compound; space group; system; method; remark; result
trigonal Ga₂InSc₆N₉; #162; -; GGA-PBE; -; mean atomic volume 11.3 Å³ per atom
tetragonal Sn₂CdBeP₄; #82; (100)-oriented surface, film 14.2 angstroms in thickness; HSE06@PBE; -; valence band maximum below the vacuum level 5.03 eV
tetragonal strontium hafnate; #140; (100)-oriented surface, film 11.4 angstroms in thickness; GGA-PBEsol; -; specific surface energy 1.32 J m⁻²
rhombohedral HgCd₃SeTe₃; #160; (11-20)-oriented surface, film 4.5 angstroms in thickness; GGA-PBEsol; -; valence band maximum below the vacuum level 5.35 eV
orthorhombic Zn₂PdPt; #63; (001)-oriented surface, film 4.0 angstroms in thickness; LDA+SOC; doubtful; electronic density of states near the Fermi level (within about 0.2 eV) 0.359 states/eV per atom
tetragonal ordered Zr₀.₂₅Ti₀.₇₅O₂; #121; -; GGA-PBEsol; doubtful; electron effective mass 1.13 m0
trigonal InCu₂ScO₄; #164; -; LDA; -; "elastic stiffness constant C33 401.4 GPa; elastic stiffness constant C44 18.48 GPa; Poisson's ratio from the Hill-averaged bulk and shear moduli 0.372; longitudinal sound velocity vl (polycrystalline) 6.090 km/s; transverse elastic wave velocity in the polycrystal 2.749 km/s; Debye temperature from elastic constants 395.1 K"
orthorhombic NiNa₂Cl₄; #55; -; GGA-PBE; -; mean atomic volume 21.8 Å³ per atom
PdNi3Si4; P21/m; -; GGA-PBE; -; calculated electronic band gap 0.00 eV
orthorhombic MnMo; #65; (100)-oriented surface, film 7.8 angstroms in thickness; GGA-PBE; -; "electronic density of states near the Fermi level (within about 0.2 eV) 1.068 states/eV per atom; electron spin polarization in an energy window around EF 1.81 %; highest spin moment of any atom 3.502 μ_B"
Zn2Cd2S3Se; Amm2; -; RPBE; doubtful: it includes the strain energy of another functional's geometry; mixing energy relative to Zn₄S₃Se and Cd₄S₃Se in the Amm2 structure 16.06 meV atom⁻¹
orthorhombic ReMo₃S₈; #44; neutral S vacancy defect (Vac_{S}) (site 4 of 4), pure-element reservoirs, 24-atom supercell; r2SCAN+D3(BJ); doubtful: it includes the strain energy of another functional's geometry; E_form 1.87 eV